Computed values

low-density non-crystalline InGaZnO4 (mass density 5.53 g/cm³), O atom (bonded to 2 Ga and 1 Zn; 2.77 Å from the defect) at interstitial H (charge -1; as a hydroxyl; nearest metals Zn at 2.5 Å, Ga at 2.6 Å, In at 2.7 Å, Zn at 2.8 Å and Ga at 3.0 Å) | HSE06 on r2SCAN geometries (remark: such values missed their lab check; a learned potential made the glass; the structure isn't a minimum in HSE06; metals trap two of the electrons, and in HSE06 such forms are almost never as stable as charge +1; includes a lasting rearrangement of the glass) | ¹⁷O QCC (C_Q): 5.21 MHz